Calculated properties

Compound & Space group & Case & Method & Remark & Result \\
\hline
SrMg$_{5}$In$_{2}$ & Immm, No. 71 & Sn-on-In substitution, 1 in 6 & MS2 & doubtful: it includes the strain energy of another functional's geometry & ΔE$_{sub}$ -0.42 eV \\
AuBi$_{2}$As & R3m, No. 160 & - & PET-OMAD-S (machine-learned potential) & - & formation energy per atom 0.08 eV per atom \\
Ni2TlSe2 & I4/mmm & (101) surface, 11.0 Å film & rVV10 & - & vacuum work function 4.94 eV \\
W$_{2}$Cu$_{3}$Pt$_{9}$Ni$_{2}$ & Fmm2, No. 42 & - & r2SCAN meta-GGA & - & calculated band-gap energy 0.00 eV \\
Cu6GaO8 & I4/mmm & Co substituting for Cu, 1 in 12 & DFT (PBEsol) & - & density of states N(E) averaged over approximately E$_{F}$ ± 0.4 eV 0.473 states/eV per atom; largest on-site spin moment 0.868 Bohr magnetons \\
RuNi$_{2}$Cu$_{2}$ & R$\bar{3}$m, No. 166 & (11$\bar{2}$0) facet, 6.4 Å film & PBEsol+SOC & - & surface energy 2.45 J m-2 \\
SiGe & P$\bar{4}$m2, No. 115 & Bi-on-Ge substitution (next to 4 Si), 1 in 32 & PET-MAD-S 1.6 (machine-learned potential) & - & ΔE$_{sub}$ 1.45 eV \\
Mn$_{2}$Cr$_{6}$Co & Immm, No. 71 & - & DFT (PBEsol) & - & mass density 8.103 g/cc; average nearest-neighbor distance 2.398 Å; a-axis lattice constant 2.802 Å; b lattice parameter 8.350 Å; unit-cell parameter c 8.422 Å; mean Mn–neighbor distance (12 nearest neighbors) 2.547 Å \\
Pd2ZrSi2 & I4/mmm & - & DFT (PBEsol) & - & density of states N(E) averaged over approximately E$_{F}$ ± 0.4 eV 0.510 states/eV per atom; Voigt–Reuss–Hill shear modulus 59.77 GPa; Hill-averaged Young's modulus 161.1 GPa; stiffness matrix element C11 220.9 GPa; stiffness matrix element C12 133.9 GPa; stiffness matrix element C13 153.7 GPa \\
TiMo$_{3}$Se$_{2}$Te$_{6}$ & P3m1, No. 156 & neutral Te vacancy (site 3 of 6), 36-atom cell & r²SCAN+SOC & - & density of states N(E) averaged over approximately E$_{F}$ ± 0.4 eV 0.326 states/eV per atom \\
BaLaPd$_{2}$Sb$_{2}$ & P$\bar{3}$m1, No. 164 & (11$\bar{2}$0) facet, 6.8 Å film & DFT (PBEsol) & - & vacuum work function 3.82 eV \\
Sr$_{2}$CuO$_{2}$ClI & I4mm, No. 107 & (100) facet, 9.9 Å film & DFT (PBEsol) & - & surface energy 0.82 J m-2 \\